1. HfTiS₂Se₂ [P2/m]: PBE+D3(BJ) (remark: doubtful) density of states N(E) averaged over approximately EF ± 0.2 eV 0.149 states/eV per atom
2. PbSiS₄ [P4̄m2]: LDA conduction-band effective mass 0.15 m_e
3. NiZnB [Pmn2₁]: PBE density of states N(E) averaged over approximately EF ± 0.2 eV 0.352 states/eV per atom
4. Zn₂PbGe₂ [I4/mmm]: SevenNet-0 (machine-learned potential) (remark: without LO-TO splitting) highest-frequency Γ mode without LO–TO splitting 154 cm-1
5. Bi₄ReMnSr₂ [I4̄m2]: LDA net magnetization 0.33 μB/atom
6. Li₆CSe [P6̄m2]: PBEsol (remark: doubtful) avg. NN distance rNN 2.176 Å, unit-cell edge length a 4.047 Å, length of lattice vector c 7.333 Å, d_avg (Li site to first-shell neighbours) 2.358 Å
7. Pd₂GeSi [P4mm]: SevenNet-0 (machine-learned potential) cell volume per atom 15.5 Å3/atom
8. B2 ScAg [Pm-3m]: PBE density of states N(E) averaged over approximately EF ± 0.2 eV 0.871 states/eV per atom, average band velocity magnitude at EF 4.268 10⁵ m/s